the reaction CH3OH* → CH2OH* + H* on Mo(110) precovered with 10.7 F per nm², 1.12 nm² cell | r2SCAN+rVV10//rev-vdW-DF2 (remark: the same calculation in rev-vdW-DF2 missed its lab check on clean surfaces' barriers; the layer rearranges into a lower form than its reference; the layer has a lower arrangement that the search missed; the barrier may be too high, as the path starts above the reactants' lowest state; counts from the reactant's rearranged layer; the top may be too high, as its layer is in a higher form than the reactant's) | activation energy from the adsorbed reactant 1.12 eV
CNC(CH₂)NC* → CH₂CNC* + CN* on Ru(0001) precovered with 3.9 N atoms/nm², A = 1.02 nm² | rev-vdW-DF2 (remark: this method missed its lab check on clean surfaces' barriers; the layer rearranges into a higher form than its reference, and a lower one may exist; the search may have missed a lower arrangement of the layer) | activation energy from the adsorbed reactant 1.10 eV | reverse reaction barrier with respect to separately adsorbed products 0.86 eV | change in transition-state energy from the clean surface, with both energies relative to the gas 1.14 eV